Simulation summary

According to DFT-LDA, Ta<sub>3</sub>VCo<sub>2</sub> [Fmm2, #42] (+1% [001] uniaxial strain) has a DOS near E<sub>F</sub> (about ±0.2 eV) of 0.933 states/eV per atom.